Computed values

When a (10-11)-oriented surface of Pd2Ni3 (space group R-3m) (film thickness 4.5 Å) is calculated with PBEsol+DMFT, the long-time d-shell moment in the paramagnet (maximum over sites) is 0.833 μB, the maximum instantaneous local moment of a d shell is 1.052 μB and the QP mass enhancement is 3.251.

When Rb2NiCl5 (space group I4mm) is calculated with PBEsol+DMFT, the long-time d-shell moment in the paramagnet (maximum over sites) is 1.029 μB and the maximum instantaneous local moment of a d shell is 1.387 μB.

When a (100)-oriented surface of TmFe4Si2 (space group P42/mnm) (film thickness 3.5 Å) is calculated with PBEsol+DMFT, the long-time d-shell moment in the paramagnet (maximum over sites) is 2.249 μB and the maximum instantaneous local moment of a d shell is 2.587 μB.

When Sr2RuAlO6 (space group Fm-3m) is calculated with PBEsol+DMFT (remark: not the ground state), the long-time d-shell moment in the paramagnet (maximum over sites) is 2.303 μB and the maximum instantaneous local moment of a d shell is 2.627 μB.

We ran PBEsol+DMFT on V3Pd6Cu2Ag (space group Cmmm) and found that its long-time d-shell moment in the paramagnet (maximum over sites) is 0.823 μB, its maximum instantaneous local moment of a d shell is 2.129 μB and its QP mass enhancement is 1.525.

When Mn2Pt9Sn (space group P4/mmm) is calculated with PBEsol+DMFT, the long-time d-shell moment in the paramagnet (maximum over sites) is 3.958 μB and the maximum instantaneous local moment of a d shell is 4.059 μB.

We ran PBEsol+DMFT on CrTiZrN3 (space group I4mm) and found that its long-time d-shell moment in the paramagnet (maximum over sites) is 2.612 μB and its maximum instantaneous local moment of a d shell is 2.987 μB.

We ran PBEsol+DMFT on a neutral vacancy on the W sublattice (site 2 of 2) in VW2TaS8 (space group P3m1) (36-atom simulation cell) and found that its long-time d-shell moment in the paramagnet (maximum over sites) is 0.589 μB and its maximum instantaneous local moment of a d shell is 1.849 μB.